Q: What does AMSET without the carriers' screening of phonons (r2SCAN's bands fitted to HSE06's, with spin-orbit coupling) give for rhombohedral Ca₇Ge₂Bi₂ (No. 166) (temperature: 900, bands: hse06, carriers: holes, doping: 19)?
A: The AMSET-predicted Seebeck coefficient α at nh = 10¹⁹ cm⁻³ and T = 900 K is 282 μV K⁻¹, the AMSET power factor S²σ at optimal hole doping at 900 K is 4.0 μW/(cm K²), the (S²σ)_max for hole doping along the highest-PF axis (AMSET, T = 900 K) is 5.2 μW/(cm K²), the AMSET peak σS² along the most favorable axis divided by σS² along the least favorable axis at equal p-type doping and 900 K is 3.5 and the figure of merit zT at 900 K and optimal hole doping, using an assumed value of κl is 0.33.

Q: What does AMSET without the carriers' screening of phonons (r2SCAN's bands fitted to HSE06's, with spin-orbit coupling) give for BaMg2Bi2 (P-3m1) (temperature: 900, bands: hse06, carriers: holes, doping: 19)?
A: The AMSET-predicted Seebeck coefficient α at nh = 10¹⁹ cm⁻³ and T = 900 K is 318 μV K⁻¹, the AMSET power factor S²σ at optimal hole doping at 900 K is 14.7 μW/(cm K²), the (S²σ)_max for hole doping along the highest-PF axis (AMSET, T = 900 K) is 15.5 μW/(cm K²), the AMSET peak σS² along the most favorable axis divided by σS² along the least favorable axis at equal p-type doping and 900 K is 1.1 and the figure of merit zT at 900 K and optimal hole doping, using an assumed value of κl is 0.76.

Task: estimate the AMSET without the carriers' screening of phonons (r2SCAN's bands fitted to HSE06's, with spin-orbit coupling) result for rhombohedral Li₂HfTiRhIrGeSi (No. 160) (temperature: 900, bands: hse06, carriers: holes, doping: 19).
Answer: AMSET-predicted Seebeck coefficient α at nh = 10¹⁹ cm⁻³ and T = 900 K 638 μV K⁻¹, AMSET power factor S²σ at optimal hole doping at 900 K 62.7 μW/(cm K²), (S²σ)_max for hole doping along the highest-PF axis (AMSET, T = 900 K) 63.3 μW/(cm K²), AMSET peak σS² along the most favorable axis divided by σS² along the least favorable axis at equal p-type doping and 900 K 1.0 and figure of merit zT at 900 K and optimal hole doping, using an assumed value of κl 2.47

Q: What does AMSET without the carriers' screening of phonons (r2SCAN's bands fitted to HSE06's, with spin-orbit coupling) give for orthorhombic ScGeSbTe₄ (No. 62) (temperature: 900, bands: hse06, carriers: holes, doping: 19)?
A: The AMSET-predicted Seebeck coefficient α at nh = 10¹⁹ cm⁻³ and T = 900 K is 302 μV K⁻¹, the AMSET power factor S²σ at optimal hole doping at 900 K is 14.6 μW/(cm K²), the (S²σ)_max for hole doping along the highest-PF axis (AMSET, T = 900 K) is 29.7 μW/(cm K²), the AMSET peak σS² along the most favorable axis divided by σS² along the least favorable axis at equal p-type doping and 900 K is 11.8 and the figure of merit zT at 900 K and optimal hole doping, using an assumed value of κl is 0.90.

Q: What does AMSET without the carriers' screening of phonons (r2SCAN's bands fitted to HSE06's, with spin-orbit coupling) give for tetragonal CuHgZnGaTe₄ (No. 82) (temperature: 900, bands: hse06, carriers: holes, doping: 19)?
A: The AMSET-predicted Seebeck coefficient α at nh = 10¹⁹ cm⁻³ and T = 900 K is 412 μV K⁻¹, the AMSET power factor S²σ at optimal hole doping at 900 K is 21.1 μW/(cm K²), the (S²σ)_max for hole doping along the highest-PF axis (AMSET, T = 900 K) is 21.2 μW/(cm K²), the AMSET peak σS² along the most favorable axis divided by σS² along the least favorable axis at equal p-type doping and 900 K is 1.0 and the figure of merit zT at 900 K and optimal hole doping, using an assumed value of κl is 1.01.

Q: What does AMSET without the carriers' screening of phonons (r2SCAN's bands fitted to HSE06's, with spin-orbit coupling) give for monoclinic CsGaP₂ (No. 4) (temperature: 900, bands: hse06, carriers: holes, doping: 19)?
A: The AMSET-predicted Seebeck coefficient α at nh = 10¹⁹ cm⁻³ and T = 900 K is 648 μV K⁻¹, the AMSET power factor S²σ at optimal hole doping at 900 K is 12.5 μW/(cm K²), the (S²σ)_max for hole doping along the highest-PF axis (AMSET, T = 900 K) is 18.4 μW/(cm K²), the AMSET peak σS² along the most favorable axis divided by σS² along the least favorable axis at equal p-type doping and 900 K is 7.5 and the figure of merit zT at 900 K and optimal hole doping, using an assumed value of κl is 0.89.

Q: What does AMSET without the carriers' screening of phonons (r2SCAN's bands fitted to HSE06's, with spin-orbit coupling) give for cubic tin diselenide (No. 227) (temperature: 900, bands: hse06, carriers: holes, doping: 19)?
A: The AMSET-predicted Seebeck coefficient α at nh = 10¹⁹ cm⁻³ and T = 900 K is 603 μV K⁻¹, the AMSET power factor S²σ at optimal hole doping at 900 K is 24.1 μW/(cm K²), the (S²σ)_max for hole doping along the highest-PF axis (AMSET, T = 900 K) is 24.1 μW/(cm K²), the AMSET peak σS² along the most favorable axis divided by σS² along the least favorable axis at equal p-type doping and 900 K is 1.0 and the figure of merit zT at 900 K and optimal hole doping, using an assumed value of κl is 1.41.

Q: What does AMSET without the carriers' screening of phonons (r2SCAN's bands fitted to HSE06's, with spin-orbit coupling) give for monoclinic Ag₂ZnGeTe₄ (No. 7) (temperature: 900, bands: hse06, carriers: holes, doping: 19)?
A: The AMSET-predicted Seebeck coefficient α at nh = 10¹⁹ cm⁻³ and T = 900 K is 405 μV K⁻¹, the AMSET power factor S²σ at optimal hole doping at 900 K is 21.6 μW/(cm K²), the (S²σ)_max for hole doping along the highest-PF axis (AMSET, T = 900 K) is 22.3 μW/(cm K²), the AMSET peak σS² along the most favorable axis divided by σS² along the least favorable axis at equal p-type doping and 900 K is 1.1 and the figure of merit zT at 900 K and optimal hole doping, using an assumed value of κl is 1.14.

Task: estimate the AMSET without the carriers' screening of phonons (r2SCAN's bands fitted to HSE06's, with spin-orbit coupling) result for Ag2AuGe2Si3P6 (I-42m) (temperature: 900, bands: hse06, carriers: holes, doping: 19).
Answer: AMSET-predicted Seebeck coefficient α at nh = 10¹⁹ cm⁻³ and T = 900 K 480 μV K⁻¹